r²SCAN+rVV10 run on (0001)-oriented Bi2TeS2 surface (space group R-3m) finished: surface formation energy = 0.15 J m-2
HSE06 with spin-orbit coupling where it matters, over all directions run on KZn4P3 (space group R-3m) finished: effective mass of electrons = 0.33 m_0
r²SCAN+rVV10 run on (0 1 0)-oriented YCu2Sb2 surface (space group Cmcm) finished: surface formation energy = 1.14 J m-2
r²SCAN run on TiCu5 (space group P-62m) finished: computed band gap = 0.00 eV
r²SCAN run on MnFe4B2P (space group I4/mcm) finished: width of the photon-energy range with indefinite permittivity = 0.00 eV, chroma in the L*a*b* color space = 5, CIE 1976 lightness (L*) = 77.5, a* (redness/greenness) = 0.00, b* (yellowness/blueness) = 5, minimum principal-axis plasma energy ħω_p,min = 3.46 eV
r²SCAN run on MgMn2SnO6 (space group R3) finished: heat of formation = -2.15 eV per atom
r²SCAN run on La2N2S (space group C2/m), temperature: 300 finished: largest principal value of the r2SCAN BTE lattice thermal conductivity tensor at 300 K = 7.19 W/m·K, average lattice thermal conductivity κL at 300 K without isotope scattering (Boltzmann transport equation, r2SCAN) = 6.23 W/m·K, Γ_4ph/Γ_total of heat-carrying phonons at 300 K (r2SCAN, BTE) = 6.3 %, phonon mean-free-path at a normalised accumulated thermal conductivity of 0.5 at 300 K (Peierls–Boltzmann equation, r²SCAN) = 28.1 nm, lattice contribution to the thermal conductivity along a at 300 K (Boltzmann transport, r2SCAN functional) = 7.14 W/m·K, lattice thermal conductivity along the b axis at 300 K (BTE, r2SCAN) = 6.94 W/m·K
r²SCAN run on Sr4BiAsO (space group I4mm) finished: cell volume per atom = 29.9 Å3/atom